Simulation summary

barium copper phosphide BaCuP (space group Pnma)
functional: r²SCAN
net magnetization: 0.00 μ_B/atom

(11-1) Bi3B4Br5 surface (space group P1)
functional: r²SCAN+rVV10
remark: perhaps lowered by a distortion
surface energy: 0.26 J m-2

CsSc8Te10 (space group P-3)
functional: r²SCAN
incompressibility: 48 GPa

Ca6In2O (space group Fm-3m)
functional: r²SCAN
mean atomic volume: 27.3 A^3/atom

iron titanium silicide Fe2TiSi (space group Fm-3m), (110) surface plane, NM calculation
functional: r²SCAN
surface energy: 3.03 J m-2

strontium tin sulfide SrSnS2 (space group R-3m), (10-17) surface plane
functional: r²SCAN
remark: perhaps lowered by a distortion
surface energy: 0.16 J m-2

intermetallic KBa2Pt8 (space group P3m1)
functional: r²SCAN
net magnetization: 0.00 μ_B/atom

rhombohedral CsGeCl3 (space group R3m)
functional: r²SCAN+rVV10
net magnetization: 0.00 μ_B/atom

Mg7Sn8GeF48 (space group R-3)
functional: derived from HSE06, and from the study of self-trapping (r²SCAN, with the carrier's self-interaction removed), with any spin-orbit correction
computed separation of the self-trapped hole level from the CBM (any SOC correction included in the gap): 1.46 eV

Ir4Ga8B (space group I41/acd), (102) surface
functional: r²SCAN
remark: on (102), next to Ir
DFT-r2SCAN energy of side-by-side H2 dissociation products: -0.78 eV

Ba2Sr3O9 (space group P1)
functional: r²SCAN
computed VBM–CBM gap: 3.54 eV

Cd2Al2Te5 (space group C2)
functional: HSE06+D3
computed minimum direct band gap: 2.43 eV
bandgap calculated with spin–orbit coupling (SOC): 2.19 eV
volumetric mass density: 5.44 g cm⁻³
energy relative to competing phases: 14 meV/atom

strontium iron titanium oxide Sr2FeTiO6 (space group P4/mmm)
functional: r²SCAN+U
volumetric mass density: 5.32 g cm⁻³
energy relative to competing phases: 3 meV/atom
density of states at the Fermi level: 0.06 per eV per atom

zinc platinum oxide Zn2PtO4 (space group Cm), (31-1) surface plane
functional: r²SCAN
remark: may be polar
surface energy: 1.63 J m-2

Pt4Br7F9 (space group P1)
functional: HSE06
computed VBM–CBM gap: 2.62 eV

(310) Cu2Os5Hf6Li2Sb6 surface (space group C2)
functional: r²SCAN
remark: may be polar
surface energy: 1.55 J m-2